At the r2SCAN+rVV10 level, Eu4AsSe3 (I4/mmm) shows a R(450 nm) of 24 %, a R(550 nm) of 22 %, a R(633 nm) of 20 % and a R(650 nm) of 20 %. At the r²SCAN level, Zr2AgAl (P4/mmm) shows a mean atomic volume of 19 Å^3/atom. At the r2SCAN+U shifted to the HSE06 gap level, NiCr3(SO4)6 (R3) shows an ordinary refractive index at 589 nm of 1.46 and a refractive index along the c axis at 589 nm of 1.21. At the r2SCAN+rVV10 level, SrAg2AlSe4 (I222) shows a principal EFG component Vzz at the Al site of 0.55 ×10²¹ V/m², an EFG asymmetry (Al) of 0.60, a magnitude of CQ(Al) of 1.93 MHz, a highest Al NQR frequency of 0.547 MHz, a principal EFG component Vzz at the Se site of -19.3 ×10²¹ V/m² and an EFG asymmetry (Se) of 0.80. According to r²SCAN, BaCa2PdO5 (Immm) has a B0 of 125 GPa. At the r2SCAN+rVV10 level, C9H10N4O3 (P-1) shows a density-of-states mass of conduction electrons of 5.5 m_e, a conduction-band effective DOS at 300 K of 3.3e+20 cm⁻³, a splitting between the lowest and second-lowest conduction bands of 0.07 eV, a hole mass of 7.6 m_e, a density of states effective mass of holes of 7.5 m_e and a valence-band effective DOS at 300 K of 5.2e+20 cm⁻³. According to r²SCAN, La2Pt9Ga (Cmmm) has a worst-axis ρ0λ of 20.5 ×10⁻¹⁶ Ω m². According to HSE, Sc5SbSe4 (Immm) has a computed VBM–CBM gap of 0.0 eV. According to r²SCAN, La2CoGaSn (P4/mmm) has a DOS at the Fermi level of 0.48 per eV per atom. According to r²SCAN, HfZr3Ge2 (Fmm2) has an absorption cross section per particle volume (C_abs/V) for a small sphere immersed in water, 400 to 700 nm of 14 μm²/μm³ and an absorption cross section per particle volume (C_abs/V) for a small sphere immersed in water, 700 to 1350 nm of 5.2 μm²/μm³. According to r²SCAN, NaPbClF2 (Cmcm) has a mean atomic volume of 19 Å^3/atom. At the r²SCAN level, Eu2TiF8 (C2/m) shows a mean Bader charge on europium atoms of 1.99 e, a mean Bader charge on titanium atoms of 2.27 e and a mean Bader charge on fluorine atoms of -0.78 e. According to r2SCAN+rVV10, Sr4GeTe5 (I4) has an energy separation between the two highest valence bands of 0.07 eV. At the r²SCAN level, LaAgZn (Imm2) (remark: metallic, and in good metals electrons carry most of the heat) shows a bulk modulus divided by modulus of rigidity of 3.52, a vl of 3.35 km/s, a transverse wave speed cT of 1.52 km/s, a Debye-averaged speed of sound of 1.71 km/s, a Debye temperature of 179 K and a lower limit of lattice thermal conductivity of 0.44 W/m-K. At the r2SCAN+U level, Na4LiVCl8 (Cmmm) shows a density-of-states mass of conduction electrons of 11 m_e, a conduction-band effective DOS at 300 K of 8.8e+20 cm⁻³, a gap to the next-higher conduction band in the same spin channel of 1.07 eV, an E_CBM(opposite spin) − E_CBM of 1.21 eV, a hole mass of 9.8 m_e and a density of states effective mass of holes of 8.4 m_e. According to r²SCAN, ScFe2C2 (Fddd) has an unscreened Drude plasma frequency ħω_p of 3.08 eV, a minimum principal-axis bare plasma energy ħω_p,min of 2.35 eV, a lowest bulk plasmon energy of 11.10 eV, a solar absorptivity of the opaque material of 47 %, a daylight transmission at 10 nm thickness of 25 % and a width of the photon-energy range with hyperbolic dispersion of 0.00 eV. At the r2SCAN+rVV10 level, Pu2Cl5 (C2/c) shows a mean atomic volume of 25 Å^3/atom. According to r²SCAN, Li2MnRhO6 (C2) has a nearest-neighbour Mn–O distance of 1.86 Å, a nearest-neighbour Rh–O distance of 1.92 Å and a nearest-neighbour Li–O distance of 2.04 Å. At the r²SCAN level, Ag3TeF8 (C222) shows a net spin magnetisation including spin-orbit coupling of 0.97 μB per formula unit. At the r2SCAN+U level, SrLa2Co3O9 (C2/c) shows a nearest-neighbour Co–O distance of 1.83 Å, a nearest-neighbour La–O distance of 2.45 Å and a nearest-neighbour Sr–O distance of 2.54 Å. At the r²SCAN level, MgBe13 (Fm-3c) shows a real relative permittivity (n² − k²) at 633 nm of 11 and an imaginary part of the dielectric constant at a wavelength of 633 nm of 33. At the HSE level, Cs2CeS3 (Cmcm) shows a computed VBM–CBM gap of 2.3 eV. According to r²SCAN, Mo2Fe3Si (P63/mmc) has a modulus of rigidity of 124 GPa, an E of 312 GPa, a Poisson's ratio of 0.26, a density ρ of 8.44 g/cm^3, a K of 217 GPa and a universal anisotropy factor AU of 0.06. According to r2SCAN + spin-orbit coupling, tellurium(IV) fluoride (P212121) has a valence-band spin splitting of 10 meV, a conduction band spin-splitting energy of 48 meV and a conduction-band spin-splitting coefficient α of 0.25 eV Å. According to r²SCAN, ScMgHfZr3 (P21/m) has a magnitude of the Sc spin magnetic moment with spin-orbit coupling of 0.51 Bohr magnetons and a magnitude of the Zr spin magnetic moment with spin-orbit coupling of 0.10 Bohr magnetons. According to r2SCAN+rVV10 shifted to the HSE06 gap, Fr2HgPdCl6 (I4/mmm) has a computed absorption threshold measured from the band-gap energy of 0.22 eV, a photon energy at which the direct absorption coefficient reaches 10 μm⁻¹ of 2.55 eV, a direct absorption coefficient at 589 nm of 0.00 per μm and an ideal solar cell efficiency for a 0.5 μm thick absorber with direct absorption only of 10.7 %. According to r²SCAN, CuAgGa4 (P4/mmm) has a λ at the reflectance dip of 700 nm and a reflectance at the dip of 69 %. According to r²SCAN, MoFeRhPt (I-4m2) has an interband ε2 at 3 eV of 30 and an interband ε2 at 5 eV of 8.7. At the GW (G₀W₀@r2SCAN) level, Mg2Sn2AsP3 (C2) shows a computed VBM–CBM gap of 2.1 eV. At the r²SCAN level, Y4PtAsS2 (P2/m) shows a n(As 4p) per atom summed over filled states of 4.0, an EF-referenced center of mass of the occupied As 4p partial DOS of -2.96 eV, a n(S 3p) per atom summed over filled states of 4.7 and an EF-referenced center of mass of the occupied S 3p partial DOS of -4.94 eV. At the r²SCAN level, SrNiGa (C2/m) shows a magnitude of CQ(Ni) of 3.32 MHz, a highest Ni NQR frequency of 1.68 MHz, a principal EFG component Vzz at the Ga site of 4.24 ×10²¹ V/m², an EFG asymmetry (Ga) of 0.24, a magnitude of CQ(Ga) of 17.6 MHz and a highest Ga NQR frequency of 8.86 MHz. According to r2SCAN+rVV10, Sr2Cu2Cl7 (C2/m) has a magnetization M of 0.1 μ_B/atom.